Relaxed structures from a DFT study of Mg on Si's site next to Sc on Si's site in SiC (P63mc)

They can include metastable forms and reference structures, such as a clean host or a free molecule. Learned potentials proposed many of the starting structures, and made any amorphous part.

A periodic cell (C200MgScSi198, charge -1, net moment 2 μB), relaxed in HSE06:
400
Lattice="15.3638 0 0 -7.6819 13.3055 0 0 0 20.1123" pbc="T T T"
Si -0.001 0 -0.001
Si 9.219 0 -0.001
Si 12.291 0 -0.001
Si -1.537 2.661 -0.001
Si 7.684 2.661 -0.001
Si 10.755 2.661 -0.001
Si -3.072 5.322 -0.001
Si 9.219 5.321 -0.001
Si -4.608 7.984 0.001
Si -6.144 10.644 0
Si -3.072 10.643 0
Si -4.608 13.304 0
Si -1.536 13.304 0
C -0.001 0 1.884
C 9.22 0 1.884
C 12.291 0 1.885
C -1.536 2.661 1.885
C 1.534 2.662 1.877
C 4.613 2.663 1.876
C 7.684 2.661 1.883
C 10.755 2.661 1.885
C -3.072 5.321 1.884
C 0.001 5.319 1.879
C 3.074 5.321 1.88
C 6.147 5.321 1.881
C 9.219 5.321 1.883
C -4.608 7.984 1.886
C -1.533 7.979 1.877
C 1.54 7.981 1.876
C 4.61 7.982 1.88
C 7.682 7.979 1.875
C -6.144 10.642 1.885
C -3.069 10.641 1.884
C 0.006 10.644 1.877
C 3.076 10.645 1.879
C 6.143 10.646 1.877
C -4.607 13.304 1.886
C -1.536 13.304 1.885
Si 0 1.774 2.513
Si 3.074 1.78 2.496
Si 6.147 1.774 2.51
Si 9.219 1.773 2.515
Si 12.291 1.774 2.515
Si -1.536 4.435 2.514
Si 1.538 4.436 2.508
Si 4.611 4.435 2.509
Si 7.683 4.435 2.513
Si 10.756 4.435 2.515
Si -3.071 7.096 2.513
Si 0.004 7.094 2.506
Si 3.075 7.095 2.509
Si 6.146 7.095 2.51
Si 9.219 7.096 2.511
Si -4.603 9.759 2.524
Si -1.528 9.752 2.508
Si 1.541 9.755 2.506
Si 4.61 9.756 2.509
Si 7.676 9.752 2.5
Si -6.147 12.417 2.511
Si -3.069 12.411 2.521
Si 0.002 12.416 2.513
Si 3.073 12.417 2.514
Si 6.145 12.417 2.514
C 0 1.775 4.405
C 3.074 1.796 4.377
C 6.147 1.777 4.398
C 9.219 1.773 4.405
C 12.292 1.774 4.406
C -1.535 4.435 4.405
C 1.539 4.437 4.398
C 4.612 4.437 4.4
C 7.683 4.435 4.403
C 10.756 4.435 4.405
C -3.07 7.096 4.402
C 0.012 7.088 4.391
C 3.078 7.093 4.399
C 6.145 7.093 4.4
C 9.216 7.095 4.398
C -1.515 9.746 4.382
C 7.664 9.746 4.377
C -4.601 9.762 4.417
C 1.55 9.75 4.391
C 4.609 9.754 4.398
C -6.149 12.419 4.4
C -3.069 12.409 4.414
C 0.003 12.416 4.402
C 3.074 12.417 4.404
C 6.145 12.417 4.405
Si -0.001 0 5.03
Si 3.073 0.015 4.988
Si 6.147 0.003 5.023
Si -1.536 2.662 5.029
Si 1.536 2.667 5.021
Si 4.613 2.664 5.021
Si 7.683 2.661 5.026
Si 10.755 2.662 5.029
Si -3.071 5.325 5.03
Si 0.004 5.321 5.023
Si 3.076 5.321 5.023
Si 6.148 5.321 5.024
Si 9.219 5.323 5.026
Si -1.52 7.975 5.017
Si 1.543 7.98 5.021
Si 4.611 7.981 5.024
Si 7.68 7.98 5.023
Si 10.752 7.984 5.025
Si 0.016 10.634 5.017
Si 3.076 10.64 5.024
Si 6.141 10.64 5.024
Si 9.199 10.633 5.011
Si 1.536 13.303 5.029
Si 4.609 13.304 5.029
Si -3.038 10.624 5.069
C 3.059 0.248 6.825
C 9.025 10.558 6.84
C 6.154 0.009 6.897
C 9.223 0 6.915
C 12.287 0.001 6.914
C 15.354 0.003 6.918
C 1.524 2.691 6.906
C 4.617 2.681 6.909
C 7.686 2.664 6.91
C 10.754 2.662 6.913
C 13.824 2.664 6.914
C -3.071 5.321 6.915
C 0.008 5.316 6.907
C 3.077 5.322 6.91
C 6.145 5.321 6.91
C 9.218 5.32 6.91
C -1.497 7.939 6.888
C 1.549 7.976 6.906
C 4.61 7.979 6.909
C 7.668 7.965 6.91
C 10.748 7.978 6.897
C -2.896 10.55 6.911
C 0.063 10.633 6.888
C 3.082 10.64 6.907
C 6.11 10.642 6.908
Si 1.506 0.921 7.549
Si 7.687 0.889 7.545
Si 10.753 0.889 7.544
Si 13.819 0.89 7.545
Si 9.219 3.55 7.543
Si -0.008 3.558 7.543
Si 3.072 3.553 7.542
Si 6.156 3.553 7.545
Si 12.288 3.55 7.544
Si -1.523 6.196 7.543
Si 1.54 6.207 7.539
Si 4.61 6.209 7.541
Si 7.682 6.201 7.543
Si 10.753 6.211 7.544
Si -3.033 8.812 7.517
Si 0.01 8.865 7.53
Si 3.077 8.869 7.539
Si 6.142 8.87 7.54
Si 9.212 8.863 7.541
Mg -4.604 11.527 7.46
Si -1.459 11.526 7.517
Si 1.558 11.526 7.543
Si 4.598 11.53 7.542
Si 7.645 11.525 7.542
Si 4.635 0.9 7.551
C 1.502 0.936 9.436
C 4.61 0.889 9.441
C 7.703 0.925 9.436
C 10.757 0.891 9.435
C 13.819 0.892 9.436
C 9.219 3.548 9.434
C 12.289 3.545 9.435
C -0.004 3.551 9.435
C 3.074 3.552 9.436
C 6.147 3.553 9.436
C -1.512 6.171 9.435
C 1.541 6.207 9.433
C 4.61 6.209 9.434
C 7.679 6.205 9.436
C 10.732 6.173 9.435
C -3.066 8.639 9.351
C 0.004 8.868 9.426
C 3.077 8.868 9.433
C 6.142 8.867 9.435
C 9.216 8.87 9.439
C 1.583 11.53 9.435
C 4.605 11.534 9.435
C 7.624 11.535 9.435
C -1.331 11.642 9.351
C -4.898 11.7 9.508
Sc -3.108 10.665 9.89
Si 6.181 0.013 10.047
Si -1.532 7.949 10.042
Si 10.758 7.948 10.044
Si 0.034 10.658 10.043
Si 9.222 0 10.051
Si 12.287 0.001 10.056
Si 15.351 0.004 10.057
Si 3.032 0.079 10.1
Si 1.526 2.687 10.063
Si 4.612 2.666 10.059
Si 7.69 2.673 10.059
Si 10.754 2.662 10.055
Si 13.824 2.664 10.056
Si -3.072 5.32 10.051
Si 0.007 5.314 10.059
Si 3.075 5.325 10.056
Si 6.144 5.324 10.057
Si 9.212 5.31 10.058
Si 1.535 7.984 10.051
Si 4.608 7.981 10.055
Si 7.681 7.98 10.057
Si 3.085 10.642 10.059
Si 6.12 10.64 10.062
Si 9.132 10.639 10.098
C 6.146 0.004 11.942
C 9.217 0.001 11.941
C 12.289 0 11.943
C 15.361 0.002 11.944
C -1.538 2.663 11.943
C 1.535 2.671 11.95
C 4.609 2.667 11.947
C 7.681 2.666 11.946
C 10.753 2.662 11.942
C -3.074 5.323 11.941
C 0.002 5.324 11.946
C 3.072 5.324 11.944
C 6.144 5.323 11.944
C 9.214 5.321 11.946
C -1.536 7.983 11.939
C 1.535 7.984 11.941
C 4.607 7.982 11.944
C 7.677 7.981 11.946
C 10.751 7.982 11.941
C 0.001 10.645 11.939
C 3.073 10.642 11.946
C 6.136 10.641 11.95
C 3.069 0.028 11.979
C 9.192 10.634 11.978
C -3.085 10.652 12.065
Si -0.001 1.777 12.572
Si 3.072 1.79 12.591
Si 6.146 1.773 12.571
Si 9.216 1.774 12.569
Si 12.289 1.775 12.569
Si -1.538 4.439 12.569
Si 1.534 4.442 12.576
Si 4.609 4.438 12.572
Si 7.681 4.436 12.574
Si 10.754 4.437 12.568
Si -3.074 7.102 12.566
Si -0.005 7.101 12.568
Si 3.069 7.098 12.57
Si 6.143 7.096 12.572
Si 9.22 7.098 12.57
Si -4.607 9.761 12.586
Si -1.552 9.767 12.571
Si 1.53 9.759 12.569
Si 4.603 9.756 12.576
Si 7.668 9.751 12.59
Si -6.148 12.419 12.578
Si -3.074 12.414 12.586
Si -0.005 12.416 12.567
Si 3.069 12.418 12.569
Si 6.142 12.417 12.572
C -0.001 1.775 14.465
C 3.07 1.785 14.478
C 6.145 1.778 14.466
C 9.217 1.775 14.463
C 12.29 1.775 14.462
C -1.538 4.436 14.463
C 1.535 4.439 14.467
C 4.608 4.438 14.465
C 7.68 4.436 14.466
C 10.754 4.436 14.462
C -3.075 7.098 14.463
C 0 7.096 14.463
C 3.071 7.097 14.463
C 6.143 7.096 14.465
C 9.215 7.095 14.465
C -4.626 9.75 14.484
C -1.527 9.752 14.475
C 1.536 9.758 14.463
C 4.606 9.757 14.467
C 7.671 9.754 14.478
C -6.147 12.42 14.472
C -3.074 12.437 14.484
C -0.003 12.419 14.464
C 3.071 12.419 14.463
C 6.144 12.419 14.465
Si -0.001 0 15.086
Si 3.072 0.006 15.092
Si 6.144 0.004 15.089
Si 9.215 0 15.082
Si 12.289 0.001 15.082
Si -1.538 2.663 15.082
Si 1.533 2.666 15.089
Si 4.61 2.665 15.088
Si 7.681 2.662 15.083
Si 10.753 2.662 15.082
Si -3.074 5.326 15.081
Si -0.002 5.325 15.083
Si 3.072 5.324 15.084
Si 6.144 5.323 15.084
Si 9.217 5.323 15.083
Si -1.536 7.985 15.085
Si 1.534 7.985 15.082
Si 4.607 7.983 15.084
Si 7.679 7.981 15.088
Si 10.751 7.983 15.089
Si -3.075 10.646 15.071
Si -0.002 10.643 15.085
Si 3.069 10.644 15.083
Si 6.14 10.644 15.089
Si 9.213 10.642 15.091
C 3.069 0.003 16.977
C 6.148 0.002 16.976
C 9.218 0.001 16.97
C 12.29 0.001 16.969
C 15.362 0.001 16.973
C -1.538 2.662 16.969
C 1.533 2.663 16.974
C 4.61 2.662 16.974
C 7.683 2.661 16.971
C 10.754 2.661 16.969
C -3.074 5.322 16.969
C -0.002 5.323 16.969
C 3.072 5.323 16.97
C 6.145 5.322 16.97
C 9.219 5.322 16.971
C -1.538 7.981 16.972
C 1.536 7.984 16.969
C 4.608 7.983 16.97
C 7.681 7.982 16.973
C 10.754 7.98 16.975
C -3.074 10.645 16.968
C 0.001 10.646 16.973
C 3.072 10.645 16.969
C 6.143 10.646 16.974
C 9.214 10.646 16.977
Si 1.535 0.887 17.602
Si 4.609 0.887 17.6
Si 7.682 0.887 17.6
Si 10.754 0.888 17.597
Si 13.826 0.888 17.598
Si -0.003 3.549 17.598
Si 3.072 3.549 17.598
Si 6.147 3.548 17.598
Si 9.218 3.548 17.598
Si 12.29 3.549 17.597
Si -1.538 6.209 17.598
Si 1.535 6.21 17.596
Si 4.609 6.209 17.597
Si 7.682 6.208 17.598
Si 10.755 6.209 17.601
Si -3.074 8.872 17.597
Si -0.002 8.871 17.596
Si 3.072 8.871 17.596
Si 6.145 8.871 17.598
Si 9.219 8.87 17.6
Si -4.609 11.531 17.599
Si -1.538 11.531 17.597
Si 1.535 11.533 17.598
Si 4.607 11.533 17.598
Si 7.681 11.533 17.602
C 1.536 0.887 19.492
C 4.61 0.887 19.491
C 7.683 0.887 19.492
C 10.755 0.888 19.49
C 13.827 0.888 19.49
C -0.002 3.548 19.488
C 3.073 3.548 19.488
C 6.148 3.548 19.488
C 9.219 3.548 19.489
C 12.291 3.548 19.49
C -1.537 6.207 19.488
C 1.536 6.208 19.487
C 4.61 6.209 19.488
C 7.683 6.207 19.488
C 10.755 6.209 19.492
C -3.072 8.87 19.489
C 0.001 8.87 19.487
C 3.074 8.871 19.487
C 6.145 8.87 19.488
C 9.219 8.87 19.491
C -4.608 11.531 19.491
C -1.536 11.531 19.49
C 1.538 11.533 19.488
C 4.608 11.533 19.487
C 7.682 11.532 19.492
Si 1.534 2.661 20.107
Si 4.611 2.662 20.106
Si -0.001 5.321 20.108
Si 3.073 5.322 20.108
Si 6.147 5.322 20.109
Si -1.536 7.982 20.108
Si 1.537 7.983 20.106
Si 4.609 7.983 20.108
Si 7.682 7.981 20.107
Si 0.002 10.645 20.108
Si 3.073 10.645 20.108
Si 6.144 10.646 20.107

A periodic cell (C200MgScSi198, charge +1, net moment 4 μB), relaxed in DD-r2SCAN (15.1% exact exchange):
400
Lattice="15.3472 0 0 -7.6736 13.291 0 0 0 20.0951" pbc="T T T"
Si 13.811 2.658 0.018
C 6.14 0.001 1.88
C 9.207 -0.001 1.88
C 1.552 2.664 1.863
C 4.613 2.663 1.872
C 7.669 2.663 1.875
C 10.718 2.668 1.857
C 0.014 5.329 1.863
C 3.075 5.32 1.878
C 6.141 5.319 1.881
C 9.207 5.319 1.881
C 12.265 5.329 1.866
C -4.607 7.978 1.879
C -1.537 7.978 1.878
C 1.543 7.98 1.872
C 4.607 7.976 1.881
C 7.674 7.975 1.882
C -6.137 10.629 1.879
C -3.069 10.633 1.881
C 0.001 10.634 1.88
C 3.071 10.627 1.875
C 6.14 10.63 1.881
C -4.602 13.288 1.878
C 4.6 13.266 1.857
C 7.678 13.275 1.866
C 13.808 2.656 1.959
Si 12.219 1.739 2.433
Si 0.056 1.74 2.501
Si 3.088 1.77 2.493
Si 6.14 1.773 2.503
Si 9.192 1.772 2.497
Si 1.541 4.435 2.495
Si 4.608 4.433 2.506
Si 7.673 4.434 2.508
Si 10.741 4.438 2.5
Si -1.535 4.496 2.5
Si -3.075 7.099 2.51
Si 0.007 7.106 2.493
Si 3.073 7.092 2.506
Si 6.141 7.09 2.509
Si 9.208 7.092 2.509
Si -4.604 9.747 2.509
Si 1.536 9.748 2.503
Si 4.606 9.745 2.508
Si 7.677 9.745 2.509
Si -1.535 9.75 2.507
Si -6.133 12.395 2.51
Si -3.067 12.404 2.507
Si -0.003 12.404 2.507
Si 3.061 12.392 2.498
Si 6.144 12.4 2.5
C 11.95 1.583 4.287
C 0.197 1.669 4.333
C -1.526 4.653 4.333
C 3.136 1.763 4.378
C 6.149 1.77 4.395
C 9.168 1.766 4.392
C 1.543 4.436 4.392
C 4.612 4.434 4.401
C 7.676 4.435 4.401
C 10.75 4.435 4.399
C -3.088 7.125 4.403
C 3.076 7.094 4.401
C 6.142 7.091 4.402
C 9.208 7.093 4.402
C 0.025 7.152 4.378
C -4.601 9.749 4.401
C 4.609 9.747 4.402
C 7.677 9.745 4.402
C -1.533 9.757 4.397
C 1.538 9.757 4.395
C -6.117 12.371 4.403
C -3.06 12.402 4.397
C -0.003 12.404 4.398
C 3.044 12.374 4.392
C 6.146 12.409 4.399
Sc 13.752 2.624 4.811
Si 6.14 0 5.02
Si 1.594 2.64 4.965
Si 4.63 2.662 5.018
Si 7.655 2.668 5.025
Si 10.657 2.683 5.044
Si 3.078 5.322 5.018
Si 6.142 5.323 5.023
Si 9.206 5.327 5.024
Si -3.068 5.362 5.022
Si 0.014 5.377 4.965
Si -4.611 7.99 5.026
Si -1.535 7.991 5.013
Si 1.551 7.996 5.018
Si 4.611 7.975 5.023
Si 7.674 7.975 5.024
Si -6.129 10.62 5.026
Si -3.068 10.634 5.019
Si 0 10.635 5.02
Si 3.068 10.613 5.025
Si 6.146 10.626 5.024
Si 4.582 13.205 5.044
Si -7.633 13.27 5.022
Si -4.591 13.283 5.013
Si 1.522 13.284 5.023
C 1.75 2.54 6.823
C 0.005 5.563 6.823
C 6.143 0 6.905
C 4.637 2.656 6.905
C 7.672 2.659 6.908
C 10.708 2.656 6.914
C 3.078 5.322 6.909
C 6.143 5.32 6.909
C 9.206 5.321 6.91
C 12.27 5.324 6.915
C -1.542 8.002 6.902
C 1.548 8.005 6.905
C 4.609 7.977 6.909
C 7.675 7.976 6.909
C 10.738 7.98 6.912
C -3.066 10.635 6.904
C 0.001 10.637 6.905
C 3.069 10.631 6.908
C 6.141 10.629 6.91
C 9.21 10.627 6.912
C -4.584 13.271 6.902
C 1.532 13.29 6.905
C 4.585 13.263 6.914
C 7.675 13.281 6.915
C 13.611 2.542 6.961
Si 1.547 0.845 7.548
Si 4.612 0.883 7.538
Si 7.672 0.886 7.539
Si 10.733 0.881 7.545
Mg 0.01 3.55 7.476
Si 3.116 3.557 7.548
Si 6.151 3.553 7.546
Si -1.565 6.234 7.548
Si 1.568 6.237 7.548
Si 4.614 6.209 7.54
Si 7.673 6.208 7.541
Si 10.736 6.212 7.544
Si -3.08 8.87 7.54
Si 0.001 8.87 7.538
Si 3.082 8.868 7.546
Si 6.143 8.858 7.541
Si 9.206 8.86 7.543
Si -4.601 11.506 7.54
Si -1.533 11.52 7.537
Si 1.534 11.518 7.539
Si 7.678 11.508 7.544
Si 13.801 0.84 7.575
Si 9.188 3.556 7.551
Si 12.232 3.558 7.575
Si 4.604 11.496 7.551
C 1.536 0.878 9.431
C 4.605 0.886 9.427
C 7.673 0.887 9.428
C 10.742 0.886 9.432
C 3.074 3.545 9.43
C 6.139 3.546 9.431
C 9.2 3.547 9.434
C -1.541 6.208 9.431
C 1.537 6.207 9.43
C 4.605 6.203 9.429
C 7.672 6.204 9.429
C 10.738 6.206 9.432
C -3.072 8.863 9.429
C 0 8.862 9.427
C 3.071 8.861 9.431
C 6.139 8.859 9.429
C 9.207 8.86 9.431
C -4.604 11.516 9.429
C -1.535 11.519 9.426
C 1.535 11.519 9.428
C 4.602 11.511 9.434
C 7.674 11.513 9.432
C 13.807 0.861 9.457
C 12.253 3.553 9.457
C -0.007 3.541 9.616
Si 6.139 -0.001 10.05
Si 9.206 -0.001 10.053
Si 1.555 2.643 10.064
Si 13.779 2.64 10.061
Si 4.61 2.656 10.054
Si 7.67 2.657 10.055
Si 10.728 2.658 10.064
Si -0.004 5.342 10.064
Si 3.073 5.319 10.056
Si 6.14 5.318 10.054
Si 9.205 5.32 10.056
Si 12.268 5.324 10.065
Si -4.607 7.977 10.054
Si -1.537 7.983 10.054
Si 1.535 7.981 10.054
Si 4.606 7.975 10.054
Si 7.673 7.975 10.053
Si -6.138 10.63 10.054
Si -3.069 10.634 10.052
Si -0.001 10.635 10.05
Si 3.067 10.631 10.055
Si 6.14 10.628 10.056
Si -4.599 13.285 10.054
Si 4.596 13.279 10.064
Si 7.674 13.28 10.065
C 6.138 0 11.932
C 9.206 -0.001 11.935
C 1.541 2.653 11.949
C 4.605 2.657 11.935
C 7.672 2.657 11.936
C 10.736 2.656 11.942
C -3.071 5.32 11.942
C -0.002 5.325 11.949
C 3.069 5.316 11.935
C 6.138 5.317 11.934
C 9.207 5.317 11.936
C -4.605 7.976 11.935
C -1.536 7.977 11.935
C 1.534 7.976 11.935
C 4.604 7.974 11.934
C 7.673 7.975 11.934
C -6.139 10.633 11.935
C -3.07 10.633 11.933
C -0.001 10.633 11.932
C 3.067 10.632 11.936
C 6.138 10.632 11.936
C -7.672 13.288 11.942
C -4.603 13.289 11.935
C 4.598 13.287 11.942
C 13.802 2.653 11.95
Si -0.002 1.769 12.568
Si 3.076 1.767 12.57
Si 6.139 1.771 12.564
Si 9.203 1.77 12.568
Si 12.267 1.766 12.573
Si -1.539 4.431 12.568
Si 1.535 4.431 12.566
Si 4.605 4.43 12.563
Si 7.672 4.43 12.564
Si 10.74 4.431 12.567
Si -3.071 7.092 12.568
Si -0.001 7.098 12.57
Si 3.069 7.09 12.563
Si 6.139 7.089 12.563
Si 9.208 7.09 12.564
Si -4.604 9.747 12.564
Si -1.536 9.749 12.563
Si 1.533 9.748 12.564
Si 4.603 9.746 12.564
Si 7.674 9.746 12.564
Si -6.137 12.403 12.568
Si -3.068 12.404 12.563
Si -0.002 12.404 12.563
Si 3.065 12.402 12.568
Si 6.137 12.403 12.567
C -0.001 1.772 14.455
C 3.07 1.771 14.456
C 6.138 1.771 14.451
C 9.206 1.771 14.455
C 12.274 1.771 14.459
C -1.536 4.43 14.455
C 1.534 4.43 14.453
C 4.604 4.43 14.45
C 7.673 4.43 14.451
C 10.742 4.43 14.454
C -3.07 7.089 14.454
C -0.001 7.09 14.456
C 3.069 7.089 14.45
C 6.139 7.089 14.451
C 9.208 7.089 14.451
C -4.604 9.747 14.451
C -1.535 9.747 14.451
C 1.533 9.747 14.451
C 4.603 9.747 14.451
C 7.674 9.747 14.451
C -6.139 12.405 14.454
C -3.07 12.405 14.451
C -0.001 12.405 14.451
C 3.067 12.404 14.455
C 6.138 12.404 14.454
Si -0.001 -0.001 15.074
Si 6.138 0 15.072
Si 9.206 -0.001 15.073
Si 1.534 2.658 15.074
Si 4.605 2.658 15.072
Si 7.672 2.658 15.071
Si 10.74 2.659 15.075
Si 13.811 2.658 15.074
Si -3.071 5.317 15.074
Si -0.001 5.316 15.074
Si 3.07 5.317 15.071
Si 6.139 5.317 15.071
Si 9.206 5.318 15.071
Si -4.605 7.976 15.072
Si -1.536 7.977 15.074
Si 1.535 7.976 15.072
Si 4.604 7.975 15.071
Si 7.673 7.975 15.071
Si -6.139 10.632 15.072
Si -3.07 10.633 15.072
Si -0.001 10.633 15.072
Si 3.068 10.632 15.071
Si 6.139 10.631 15.071
Si -4.604 13.289 15.074
Si 4.603 13.289 15.075
C -0.001 0 16.958
C 3.07 -0.001 16.956
C 6.138 0 16.955
C 9.207 -0.001 16.955
C 12.278 -0.001 16.958
C -1.536 2.658 16.958
C 1.533 2.659 16.958
C 4.605 2.658 16.954
C 7.672 2.658 16.953
C 10.742 2.659 16.958
C -3.07 5.316 16.958
C 0 5.315 16.958
C 3.07 5.317 16.952
C 6.139 5.317 16.953
C 9.207 5.318 16.952
C -4.605 7.976 16.954
C -1.535 7.976 16.956
C 1.535 7.975 16.954
C 4.605 7.975 16.953
C 7.673 7.975 16.954
C -6.139 10.632 16.954
C -3.07 10.633 16.955
C -0.001 10.633 16.955
C 3.068 10.632 16.953
C 6.139 10.631 16.952
Si 1.536 0.885 17.582
Si 4.604 0.886 17.581
Si 7.672 0.887 17.581
Si 10.741 0.885 17.579
Si 13.813 0.888 17.585
Si -0.003 3.543 17.587
Si 3.071 3.546 17.578
Si 6.139 3.546 17.579
Si 9.205 3.547 17.577
Si 12.279 3.544 17.585
Si -1.535 6.204 17.582
Si 1.537 6.203 17.578
Si 4.605 6.203 17.58
Si 7.673 6.204 17.581
Si 10.74 6.204 17.579
Si -3.071 8.861 17.582
Si 0 8.861 17.581
Si 3.071 8.86 17.579
Si 6.139 8.86 17.581
Si 9.208 8.861 17.581
Si -4.604 11.518 17.582
Si -1.535 11.519 17.582
Si 1.534 11.518 17.581
Si 4.604 11.515 17.577
Si 7.674 11.516 17.579
C 1.536 0.885 19.47
C 4.604 0.887 19.471
C 7.673 0.887 19.471
C 10.741 0.886 19.468
C 13.813 0.889 19.481
C -0.004 3.542 19.484
C 3.073 3.548 19.465
C 6.139 3.547 19.468
C 9.202 3.549 19.464
C 12.28 3.544 19.481
C -1.535 6.204 19.47
C 1.539 6.204 19.465
C 4.606 6.204 19.47
C 7.673 6.204 19.471
C 10.739 6.205 19.467
C -3.071 8.862 19.471
C 0.001 8.861 19.471
C 3.072 8.86 19.468
C 6.14 8.86 19.471
C 9.208 8.861 19.471
C -4.604 11.518 19.471
C -1.535 11.519 19.472
C 1.535 11.518 19.471
C 4.605 11.512 19.464
C 7.674 11.515 19.467
Si 6.138 0 20.09
Si 9.206 -0.001 20.087
Si 1.543 2.66 20.082
Si 4.607 2.661 20.085
Si 7.67 2.661 20.086
Si 10.732 2.663 20.071
Si -3.075 5.324 20.084
Si 0.005 5.323 20.082
Si 3.073 5.319 20.087
Si 6.14 5.318 20.09
Si 9.206 5.32 20.089
Si -4.606 7.977 20.09
Si -1.536 7.977 20.089
Si 1.538 7.976 20.085
Si 4.606 7.975 20.09
Si 7.674 7.975 20.091
Si -6.138 10.631 20.09
Si -3.07 10.633 20.091
Si 0 10.633 20.09
Si 3.07 10.629 20.086
Si 6.141 10.63 20.089
Si -7.67 13.283 20.084
Si -4.603 13.289 20.089
Si 4.603 13.28 20.071
